Calculated properties

According to r2SCAN+SOC, a Ga atom occupying an Al lattice site (site 1 of 3) in SnAl4Au3Y2 (C222, No. 21) (1 in every 12 substituted) (remark: doubtful: it includes the strain energy of another functional's geometry) has a substitution energy of 0.38 eV.

According to HSE06 hybrid DFT, a Ca atom occupying a Ti lattice site in titania-II (1 in every 8 substituted) (remark: doubtful: it includes the strain energy of another functional's geometry) has a substitution energy of 6.66 eV.

At the MACE-MPA-0 (machine-learned potential) level, a Ga atom occupying a Cd lattice site (site 4 of 4) in HgCd4SeTe4 (Cm, No. 8) (1 in every 12 substituted) shows a substitution energy of 0.61 eV.

According to HSE06 hybrid DFT, W substituting for Mo in MoPt2Si3 (Pmc21) (1 in 4) has a substitution energy of 0.60 eV.

At the PET-OMat-S (machine-learned potential) level, a N atom occupying a C lattice site (next to 3 Ta and 3 V) in VTa2TiC3 (R3m, No. 160) (1 in every 12 substituted) shows a substitution energy of -1.04 eV.

According to DFT-LDA, a Cl atom occupying a Se lattice site (site 1 of 2) in Zn3Se2Te (P3m1, No. 156) (1 in every 8 substituted) (remark: doubtful: it includes the strain energy of another functional's geometry) has a substitution energy of 0.89 eV.

At the HSE06 hybrid DFT level, a Mn atom occupying a Ti lattice site (site 1 of 3) in Ti3HfC2N2 (P4mm, No. 99) (1 in every 12 substituted) (remark: doubtful: it includes the strain energy of another functional's geometry) shows a substitution energy of 2.85 eV.

According to DFT-LDA, Ge substituting for Al in Ca2Al2Se5 (P-3m1) (1 in 8) (remark: doubtful: it includes the strain energy of another functional's geometry) has a substitution energy of 2.12 eV.